First-principles data

PBE run on Nb2CN [P3m1, #156] (remark: doubtful: it includes the strain energy of another functional's geometry) finished: total energy with respect to the P-3m1 configuration with 8% unlike-atom pairs = -15.17 meV/atom
AM05 run on Sr2ZrSnO6 [Fm-3m] finished: calculated bandgap = 4.08 eV